DFT results

| crystal | space group | functional | lightness (L*) | redness (a*) | yellowness (b*) | chroma in the CIE L*a*b* colour space |
|---|---|---|---|---|---|---|
| Fe6RhIr | P4/mmm | r2SCAN meta-GGA | 80 | 0.00 | 4 | 4 |
| Zr4InSn | P4/mcc | r2SCAN meta-GGA | 77 | -3 | 6 | 7 |
| Nb2Fe3Ru | P63/mmc | r2SCAN meta-GGA | 82 | 1 | 3 | 3 |
| Rh3IrZn2 | P4/mmm | r2SCAN meta-GGA | 86 | 0.00 | 1 | 1 |
| Sr3Mg2Al4 | C2/m | r2SCAN meta-GGA | 80 | -2 | 3 | 3 |
| Sr3Zn9Al2 | Immm | r2SCAN meta-GGA | 85 | 1 | 0.00 | 1 |
| ScZr2 | Cmcm | r2SCAN meta-GGA | 82 | 0.00 | 1 | 1 |
| Nb2CrB2 | P4/mbm | r2SCAN meta-GGA | 79 | 0.00 | 3 | 3 |